Calculated properties

Formula	Space group	Method	Isotropic Eliashberg T_c (r2SCAN) [K]
Al₃ZnSr	I4mm	isotropic Eliashberg theory in r²SCAN	0.0
Al₃PtSr	I4mm	isotropic Eliashberg theory in r²SCAN	0.1